Calculated properties

When Ta$_6$CN$_2$ (space group P312) (+2.4% uniaxial strain along [0001]) is calculated with GGA-PBEsol, the mean density of states in a window of roughly ±0.2 eV centred on E$_F$ is 0.297 states/eV per atom.
When IrNi (space group Cmmm) is calculated with GGA-PBEsol, the mean density of states in a window of roughly ±0.2 eV centred on E$_F$ is 1.766 states/eV per atom and the average v$_F$ is 2.976 10⁵ m/s.